DFT results

When AuTl₂ (101) in No. 140 (thickness t = 8.9 Å) is calculated with r²SCAN, the calculated band gap is 0.00 eV. As measured, bulk AuTl2 (CuAl2 type (C16), metastable, I4/mcm) has a band gap of 0 eV (a metal, no gap).
When Mn4Ru2SiGe in P-4m2 is calculated with rev-vdW-DF2 (remark: doubtful: the average over energy may be far from the value at the Fermi level itself, and can even change the other way), the spin polarization near the Fermi level is 70.82 %.
We ran PW91 on the (001) surface of TaAs2 in C2/m (13.5 Å film) and found that its calculated band gap is 0.00 eV.
We ran PBE+D3(BJ) on B1 BaS (110) (thickness t = 13.7 Å) and found that its EA is 1.99 eV. When BaS (cubic, Fm-3m) is measured, the electron affinity is 0.84 eV (800 K).
When a neutral Si-site vacancy (site 2 of 7) in Ge₃Si₇ in No. 1 (30-site supercell) is calculated with GGA-PBEsol, the average outward displacement of the defect's nearest neighbors is -0.556 Å and the maximum displacement of a host atom from its unrelaxed position is 2.158 Å.
When a neutral Se-site vacancy (next to 4 Cd) in Cd₂Zn₂S₃Se in No. 156 (48-site supercell) is calculated with GGA-PBEsol, the average outward displacement of the defect's nearest neighbors is -0.559 Å and the maximum displacement of a host atom from its unrelaxed position is 0.587 Å.
We ran r²SCAN on Ge₄Si₃C (112̄0) in No. 156 (thickness t = 3.7 Å) and found that its surface energy is 0.62 J/m2.
When a freestanding sheet of TaMoS₄ in No. 59 (2 monolayers) is calculated with PBE+D3(BJ), the WF is 5.94 eV.
We ran PET-OMat-S (machine-learned potential) on InGaSb₂ in No. 8 and found that its softest optical mode frequency at q = 0 (negative if unstable) is 36.63 cm^-1.
When GaB₂N₃ (100) in No. 44 (thickness t = 4.1 Å) is calculated with GGA-PBEsol, the VBM depth below vacuum is 5.69 eV.
We ran GGA-PBEsol on FeCoNiPt in Imm2 and found that its ΔE_f is -0.07 eV/atom.
We ran GGA-PBEsol on RbInBr₄ in No. 14 and found that its cell parameter a is 7.997 Å, its cell length b is 7.215 Å, its c lattice constant is 7.138 Å, its calculated density is 4.207 g/cc, its mean nearest-neighbour (NN) spacing is 2.755 Å and its angle between the a and c axes of the conventional cell is 94.74 deg.
When InAlP₂ (100) in No. 115 (thickness t = 18.0 Å) is calculated with GGA-PBEsol, the EA is 4.37 eV.
When a S-on-As substitution in In₂NAs in No. 31 (12.5% S-doped, at a (001) biaxial strain of +2.4% (ordered structure's axes)) is calculated with GGA-PBE, the cell parameter a is 3.961 Å, the cell length b is 7.225 Å, the c lattice constant is 6.227 Å, the mean distance between the dopant and its 4 nearest neighbours is 2.667 Å and the ΔV/V (per-atom volumes) is -0.247 %.
We ran GGA-PBE on a sheet of FeSe and found that its cell parameter a is 3.677 Å, its mean nearest-neighbour (NN) spacing is 2.304 Å, its vertical height h between the lowest and highest atoms is 2.777 Å and its mean Se–neighbor distance (4 nearest neighbors) is 2.304 Å.
We ran WC on a H-on-O substitution in CuO in No. 131 (site fraction 1/16) (remark: doubtful: it includes the strain energy of another functional's geometry) and found that its substitution energy E_sub is 1.84 eV.
We ran GGA-PBE on a Cu-on-Ni substitution in Co₂NiSi₆ in No. 12 (site fraction 1/4) and found that its DOS within ~0.4 eV of E_F is 0.230 states/eV per atom.
We ran DFT-LDA on a freestanding sheet of WMoTe₄ in No. 31 (2 monolayers) and found that its WF is 4.61 eV.
We ran GGA-PBEsol on HfZrPt₂Ge₂ in No. 115 and found that its mixing energy relative to ZrPtGe and HfPtGe in the F4̄3m structure is -0.372 meV atom⁻¹.
We ran GGA-PBE on ScTaRu₂Si₂ in No. 31 and found that its calculated band gap is 0.00 eV.
We ran GGA-PBE on GdAgS₂ (112̄0) in No. 160 (thickness t = 8.8 Å) and found that its mean nearest-neighbour (NN) spacing is 2.516 Å, its vertical distance between the film's topmost and bottommost nuclei is 7.154 Å and its shortest interatomic contact is 2.424 Å.
We ran r2SCAN+D4 on GaAlP₂ (112̄0) in No. 156 (thickness t = 11.7 Å) and found that its EA is 3.95 eV.
We ran GGA-PBE on Nb₂CN in No. 44 and found that its volume is 11.2 A^3/atom.
When a freestanding sheet of Sb₂Te₃ in No. 62 (2 monolayers) is calculated with DFT-LDA, the hole effective mass m_h* harmonically averaged over directions is 0.593 m₀.